* Cu2O grown at 1100 °C and anion share 0.85 with N and Ag doping concentrations of 10^15 and 10^20.7 cm⁻³: our DFT code (r2SCAN) acceptor binding energy 0.160 eV, chemical-potential supersaturation -0.00448 eV
* B2 PdCa: DFT-PBE mean atomic volume 22 Å³ per atom
* Cs3IrF6 (P-1): DFT (r2SCAN) mean atomic volume 21 Å³ per atom
* WSe2, doped with 10^17.1 cm⁻³ As, grown at 1100 °C with anion share 0.15 and 10^−3.5 bar of hydrogen, annealed at 425 °C: VASP (PBEsol with hybrid band edges) (remark: in holes, at the solubility limit) doping limit in cm⁻³ (log10) 18.67
* InLi3Cs2O4 (Ibam): DFT (r2SCAN) density 4.81 g/cm3, energy relative to the most stable decomposition products 24 meV per atom, crystal binding energy relative to isolated atoms 3.73 eV/atom
* LiBiCdCl6 (R3): r2SCAN+rVV10 magnetic moment per atom 0.0 Bohr magnetons per atom
* InNi2Tm (Pmma): DFT (r2SCAN) density 9.73 g/cm3, energy relative to the most stable decomposition products -7 meV per atom, DOS at the Fermi level 0.66 per eV per atom
* La2Li3P3 (R-3m): r2SCAN+rVV10 heat of formation -1.3 eV/atom
* InMnCu2 (Fm-3m), (210)-oriented surface: learned potential, on a structure that it relaxed and DFT didn't adsorption energy of atomic hydrogen with the structure optimized and evaluated by a machine-learning potential -0.35 eV
* Si with 4×10¹³ cm⁻³ Al at +0.33% strain: VASP (PBEsol) binding energy E_b 41.0 meV, √⟨r²⟩ 2.64 nm, carrier freeze-out point 54.2 K
* NiAs-type RhBi (P63/mmc), (10-11) surface, another cut: DFT-PBE E_surf 0.9 J/m²
* AgPbOBr (P4/nmm): HSE06+D3 mean atomic volume 25 Å³ per atom
* NbO2Br (Pmn21): r2SCAN+rVV10 calculated band-gap energy 2.1 eV
* Al2La2BaSi2 (Immm): DFT (r2SCAN) maximum local magnetic moment 0.15 Bohr magnetons, saturation magnetization 0.06 T, absolute value of the spin polarization at E_F 23 %, energy advantage of parallel spin alignment over the best alternative arrangement 9 meV per magnetic atom
* HfO2: polar orthorhombic HfO2 with 1 O and 2 Ti added, and 2 Hf removed, in charge state −2, structure 2317b7: our DFT code (PBEsol) E − E_initial -0.38 eV
* Ge: the Ge(001) surface with 1 Cl, 1 Ge, 1 S and 2 H added, structure c5af27: our DFT code (PBEsol) E − E_initial -2.44 eV
* Na3Si5B3O16 (P63): DFT-PBEsol density 2.76 g/cm3
* Al3ErC3 (P63/mmc): DFT (r2SCAN) (remark: 4f moments left out) magnetic moment per atom 0.0 Bohr magnetons per atom
* GeCl3(NR₂) with R = CC(F)(F)F at 100 °C: PySCF (B3LYP, small basis) transition state energy E_TS on the oxide surface 0.70 eV, reaction energy (oxide surface) -0.44 eV, log10 of the selectivity toward oxide -4.63
* PtLuBa (P4/nmm): DFT (r2SCAN) mean atomic volume 30 Å³ per atom
* La2IrSi3 (P6/mmm), (10-11) surface: DFT (r2SCAN) vacuum work function 3.0 eV
* HF assisted by trifluoroacetic acid at T = 210 °C and P = 15000 Pa: PySCF (B3LYP, small basis) (remark: the pressure is the additive's, beside 1,000 Pa of HF) E_TS with helper on nitride -0.44 eV, additive-assisted fraction of nitride ER 0.99, transition state energy on oxide with the additive 0.11 eV, log₁₀(selectivity for nitride) 3.98
* ZnTe:Li (15% ZnSe, [Li] = 10^16.12 cm⁻³, growth temperature 720 °C, anion share 0.9): HSE (33% exact exchange) defect and phase energies in mass action log₁₀ solid solubility (cm⁻³) 19.69, chemical-potential supersaturation -0.974 eV
* Ir3Mn2Re (P4/mmm): DFT (r2SCAN) heat of formation -0.4 eV/atom
* YAsSe (P4/nmm), (001)-oriented surface: r2SCAN+rVV10 E_surf 0.5 J/m²
* Al2Tc2GeSi (P4mm): DFT (r2SCAN) mean atomic volume 14 Å³ per atom
* RhLaSi (P213), (201)-oriented surface: DFT (r2SCAN) E_surf 1.4 J/m²
* AgLiF6 (P-31c): r2SCAN+rVV10 density 3.87 g/cm3, energy relative to the most stable decomposition products 28 meV per atom, crystal binding energy relative to isolated atoms 2.71 eV/atom
* CuPtCo2 (R-3m): DFT (r2SCAN) mean atomic volume 12 Å³ per atom
* Cu4TiSc (P4/nmm): DFT-PBE mean atomic volume 15 Å³ per atom
* OsSc2 (I4/mmm): DFT-PBE mean atomic volume 20 Å³ per atom
* LiBeN (P4/nmm): TASK calculated TASK lowest direct band gap minus fundamental band gap 0.31 eV